DFT results

Calculations on Mg2Ta2O7 (C2/m) with GGA-PBEsol yield a hole effective mass mh* harmonically averaged over directions of 1.604 m0, an arithmetic mean of the Voigt and Reuss shear moduli of 32.37 GPa, a Young's modulus (Voigt–Reuss–Hill average) of 88.25 GPa, a νH of 0.363 and a polycrystalline longitudinal sound velocity of 5.085 km/s.
With MS-B86bl, we obtain for trigonal CaMgS2O8 (P-3m1, no. 164) (remark: doubtful) a hole effective mass mh* harmonically averaged over directions of 2.788 m0.
With r²SCAN, we obtain for orthorhombic BeHgS2 (Pmn2_1, no. 31) a hole effective mass mh* harmonically averaged over directions of 0.949 m0 and a relative energy E_rel (reference: P-4m2 structure) of -16.34 meV/atom.
Calculations on orthorhombic ordered Al0.25Ga0.75P0.5As0.25Sb0.25 (Pmm2, no. 25) with MN15-L (remark: doubtful) yield a hole effective mass mh* harmonically averaged over directions of 0.312 m0.
Calculations on tetragonal strontium trisulfide (P-42_1m, no. 113) with GGA-PBEsol yield a hole effective mass mh* harmonically averaged over directions of 1.059 m0, an arithmetic mean of the Voigt and Reuss shear moduli of 29.62 GPa, a Young's modulus (Voigt–Reuss–Hill average) of 73.08 GPa, an elastic tensor component C11 of 79.24 GPa, an elastic tensor component C12 of 44.53 GPa and an elastic tensor component C13 of 21.47 GPa.
With mTASK, we obtain for trigonal Hf2TiSiC4 (P3m1, no. 156) a hole effective mass mh* harmonically averaged over directions of 2.758 m0.
With vdW-DF-C09, we obtain for trigonal SrPtWO6 (P312, no. 149) a hole effective mass mh* harmonically averaged over directions of 1.476 m0.
Calculations on Bi2S2Se (Immm) with r²SCAN yield a hole effective mass mh* harmonically averaged over directions of 0.257 m0.
Calculations on orthorhombic ordered Mg0.2Cd0.8Se0.2Te0.8 (Imm2, no. 44) with r²SCAN+SOC yield a hole effective mass mh* harmonically averaged over directions of 0.232 m0.
Calculations on CsKPdC2 (P3m1) with mBJ (remark: doubtful) yield a hole effective mass mh* harmonically averaged over directions of 0.759 m0.
Calculations on orthorhombic Ba3SrBi2O (Immm, no. 71) with GGA-PBEsol yield a hole effective mass mh* harmonically averaged over directions of 0.144 m0, an arithmetic mean of the Voigt and Reuss shear moduli of 22.19 GPa, a Young's modulus (Voigt–Reuss–Hill average) of 55.65 GPa, a frequency of the highest optical mode at Γ in the computed cell of 244.6 cm⁻¹, a νH of 0.254 and a polycrystalline longitudinal sound velocity of 3.241 km/s.
Calculations on trigonal BiTeF (P3m1, no. 156) with vdW-DF-cx yield a hole effective mass mh* harmonically averaged over directions of 0.397 m0, an arithmetic mean of the Voigt and Reuss shear moduli of 17.09 GPa, a Young's modulus (Voigt–Reuss–Hill average) of 44.78 GPa, an elastic tensor component C11 of 99.54 GPa and an elastic tensor component C12 of 42.03 GPa.
With TASK, we obtain for tetragonal ordered Mg0.25Cd0.25Zn0.5O (I-4m2, no. 119) (remark: doubtful) a hole effective mass mh* harmonically averaged over directions of 0.662 m0.
Calculations on orthorhombic Ca3CdO4 (Pmmm, no. 47) with LDA (VWN) (remark: doubtful) yield a hole effective mass mh* harmonically averaged over directions of 1.064 m0.
Calculations on trigonal CaZn3SSe3 (P3m1, no. 156) with GGA-PBEsol yield a hole effective mass mh* harmonically averaged over directions of 0.548 m0.
With r²SCAN, we obtain for orthorhombic MgHg2SSe2 (Cmc2_1, no. 36) a hole effective mass mh* harmonically averaged over directions of 0.266 m0.